Simulation summary

Crystal & System & Method & Remark & Average length of the bonds undergoing the stretching vibration [Å] \\
\hline
silicon (100)-(2×1) surface with one NH2 group and one hydrogen atom per dimer and the groups lined up on one side of the row & band of the symmetric C-H stretch of CH3 bonded to Si (3 modes per cell) at the reacting site after the step N-H* + SiMe3(NMe2) → N-SiMe3* + HNMe2, 1.2 nm² cell & PBEsol & the product may have lower forms & 1.104 \\
SiO2(101) (α-cristobalite, 4.9 single silanols/nm²) & band of the symmetric N-C stretch of CH3 bonded to N (mixed with the rock of CH3 bonded to N; one mode per cell) at the reacting site after the step O-Hf(C5H5)(NMe2)2* → O-HfH(C5H5)(NMe2)* + MeN=CH2 (earlier: HfCp(NMe2)3 binds at O-H and loses NMe2 as HNMe2), 1.6 nm² cell & rev-vdW-DF2 & the product may have lower forms & 1.460 \\